{"compound": "Sr2CaPt6PdB2", "space_group": "C2/m", "system": "point defect Ag_{Pt}, sublattice concentration 1/18", "method": "DFT-HSE06", "remark": "doubtful: it includes the strain energy of another functional's geometry", "substitution energy [eV]": 1.66}
{"compound": "FeGa5", "space_group": "I4/mcm", "system": "point defect Al_{Fe}, sublattice concentration 1/8", "method": "DFT-r2SCAN", "substitution energy [eV]": 0.84}
{"compound": "VMnCoSi", "space_group": "F-43m", "system": "point defect Nb_{V}, sublattice concentration 1/8", "method": "PET-OMat-S (machine-learned potential)", "substitution energy [eV]": 0.69}
{"compound": "calcium metastannate", "space_group": "R-3", "system": "point defect Pt_{Ca}, sublattice concentration 1/6", "method": "DFT-HSE06", "substitution energy [eV]": 7.80}
{"compound": "TaMoIr2", "space_group": "P4/mmm", "system": "point defect Pt_{Ir}, sublattice concentration 1/16", "method": "DFT-HSE06", "substitution energy [eV]": -0.33}
{"compound": "Cs2TeI4", "space_group": "I4/mmm", "system": "point defect Bi_{Te}, sublattice concentration 1/4", "method": "DFT-HSE06", "remark": "doubtful: it includes the strain energy of another functional's geometry", "substitution energy [eV]": -0.39}
{"compound": "A15 Ta3Au", "space_group": "Pm-3n", "system": "point defect Ru_{Au}, sublattice concentration 1/8", "method": "PET-MAD-S 1.6 (machine-learned potential)", "substitution energy [eV]": -0.74}
{"compound": "Hf2Zr4CN5", "space_group": "Pmmm", "system": "point defect As_{N} (site 1 of 3), sublattice concentration 1/20", "method": "DFT-r2SCAN", "remark": "doubtful", "substitution energy [eV]": 4.68}